Calculated properties

Task: estimate the PBE0-D3(BJ)/SMD//B3LYP-D4 result for the solution-phase reaction H2O + GeCl(OH)3 → HCl + Ge(OH)4 (solvent: water) (1 M in pure H2O, no dissociation, no explicit solvent waters) (remark: checked against only a few measurements).
Answer: Gibbs energy of reaction at 25 °C 31.4 kJ/mol

Task: estimate the harmonic transition-state theory on rev-vdW-DF2 result for dissociation of adsorbed cyclo[CH2CH2CH2CH2CH2CH] into cyclo[CH2CH2CH2CH2CHCH]* and H* on Rh(211) (remark: this method missed its lab check on barriers).
Answer: log10 of the forward rate constant in s⁻¹ (200 °C) 12.6, log10 of the forward rate constant in s⁻¹ (300 °C) 12.7, log10 of the forward rate constant in s⁻¹ (400 °C) 12.8 and log10 of the backward rate constant in s⁻¹ (300 °C, per site at unit coverages) 6.4

Q: What does ωB97M-V//ωB97X-D3(BJ) give for the gas-phase dissociation ZrCl(NMe2)⁻ → Zr(NMe2) + Cl⁻ (remark: not checked against measurements; a ground state's spin is unsure)?
A: The dissociation energy at 0 K is 2.51 eV.

Q: What does ωB97M-V//ωB97X-D3(BJ) give for the gas-phase dissociative ionization e⁻ + Sn(SiMe3)Cl3 → SnCl3⁺ + SiMe3 + 2 e⁻ (remark: not checked against measurements)?
A: The thermochemical threshold energy at 0 K is 11.86 eV.

Q: What does r2SCAN+rVV10 give for the etch step (*O)SiF3 + HF(g) + H2O(g) → *OH + H2O(g) + SiF4(g) (HF breaking the last Si-O back bond, with H2O as the proton's relay; once the site has reacted with 1 HF) on F-terminated α-quartz SiO2(0001) (9.7 F/nm²) (computational cell spanning 1.44 nm² in the surface plane) (remark: the saddle covers only a later part of the step)?
A: The change in the cell's outward dipole (at the transition state, from the surface before the step) is 0.20 e Å.

Task: estimate the one-shot HSE06 on r2SCAN+rVV10 orbitals and geometries result for a freestanding (100)-oriented HfO2 thin film 6 cation layers thick, cut from the ferroelectric orthorhombic Pca2_1 phase (unpassivated film, in-plane lattice biaxially strained by -1.5%, c is the polar axis) (remark: not checked against measurements; the k-mesh can miss a band edge).
Answer: ionisation energy (mean of both faces) 8.60 eV, electron affinity (mean of both faces) 2.98 eV and theoretical band gap (counting any surface states) 5.6 eV

Q: What does scalar-relativistic r2SCAN give for a neutral As atom interacting with a neutral Nb atom in vacuum (most stable electronic state found)?
A: The highest occupied orbital energy (2.2 Å apart) is -4.97 eV.

Q: What does CCSD(T)//PBE0-D3(BJ) give for the gas-phase reaction TiCp2Me2 + H2O → TiCpMe2(OH) + CpH (remark: not checked against measurements; the barrier from the reactants' complex may be much higher)?
A: The activation enthalpy at 298 K (one step, from separated reactants) is 110.0 kJ/mol.

Task: estimate the RPBE on r2SCAN+rVV10 geometries result for one Ru adatom on free-standing monolayer 1H-MoS2 with a 21.8° pentagon/heptagon tilt grain boundary (Mo-Mo bonded) (remark: the same calculation in r2SCAN+rVV10 missed its lab check).
Answer: binding energy (at its deepest site, against the free atom, positive if bound) 4.76 eV, energy relative to the free atom (at the transition state for passing through) -3.59 eV, energy relative to an adatom on the pristine sheet (at its deepest site) -2.50 eV and energy relative to an adatom on the pristine sheet (at the transition state for passing through) -1.33 eV

Q: What does r2SCAN + Boltzmann transport give for fcc Ir(332) with a flat, clean surface (primitive surface cell) (remark: this method missed its lab check)?
A: The diffuseness 1 - p of electron scattering (share of drift momentum lost, 0 if specular) is 0.795, the added resistivity times thickness per surface of a thick film (averaged over current directions) is 4.87 μΩ cm nm, the added resistivity times thickness per surface of a thick film (current along [1-10]) is 3.64 μΩ cm nm, the added resistivity times thickness per surface of a thick film (current along [11-3]) is 6.11 μΩ cm nm, the diffuseness 1 - p of electron scattering (share of drift momentum lost, 0 if specular) (before relaxation) is 0.767 and the added resistivity times thickness per surface of a thick film (if it were fully diffuse) is 6.13 μΩ cm nm.

Q: What does r2SCAN+rVV10 give for one H2 molecule in BSG oxide with a 4:15 B-to-Si atomic ratio (simulation cell Si30B8O72) (at the migration bottleneck of one glass model, inside a ring with 8 Si, 2 B and 10 O members, centred 2.05 Å from the nearest atom before gas insertion, tightest contact 2.27 Å from guest H to host O) (remark: not checked against measurements; the glass is a bond-switching model)?
A: The barrier to permeation (highest point of the easiest path through the glass, relative to the free gas) is 0.43 eV, the barrier to diffusion (highest point of the easiest path through the glass, relative to the lowest site) is 0.57 eV and the zero-point correction to the barrier to permeation is 0.11 eV.

Q: What does rev-vdW-DF2 give for star-C4 adsorbed on Ni-terminated δ-Ni2Si(100) (axes b < a < c) (star-C4: three bare carbon atoms around a fourth) (remark: the surface itself rearranges)?
A: The net Bader charge on the adsorbate is -2.91 e, the work function change on adsorption (one adsorbate per 1.05 nm²) is 0.26 eV and the highest harmonic wavenumber of the adsorbate is 1196 cm-1.